Simulation summary

RPBE on r²SCAN geometries gives Sn dissolved in AlMo₃ (space group Pm3̄n) (rich limits from the elemental reference phases or the onset of spontaneous vacancy formation, neglecting secondary compound phases) (remark: the same calculation in r2SCAN missed its lab check; this route is in doubt) a Mo-rich equilibrium activation enthalpy of diffusion via V_Mo, with its most stable site as the zero of energy of 7.22 eV and an activation energy for Mo-vacancy-mediated diffusion at equilibrium under Al-rich conditions, referenced to the most stable site of 5.68 eV.